At the r2SCAN+rVV10 level, the mercury tin selenide Hg2SnSe4 (space group I-4) shows a single-axis rms displacement u_rms (Hg, 0 K) of 0.046 Å, a single-axis rms displacement u_rms (Sn, 0 K) of 0.040 Å and a single-axis rms displacement u_rms (Se, 0 K) of 0.046 Å.
At the HSE06 + spin-orbit coupling level, mobile electrons in YInP2O8 (space group I-4m2) shows a maximum PF/τ at 300 K of 3.0 ×10¹⁰ W/(m K² s), a maximum PF/τ at 600 K of 8.3 ×10¹⁰ W/(m K² s) and a maximum PF/τ at 900 K of 15 ×10¹⁰ W/(m K² s).